| Compound | Case | Functional | Wiberg bond index between cobalt and the aqua ligand |
|---|---|---|---|
| [Co(H2O)6]²⁺(aq) | octahedral coordination, spin quartet | ωB97M-V/SMD//B3LYP-D4 with no outer waters | 0.16 |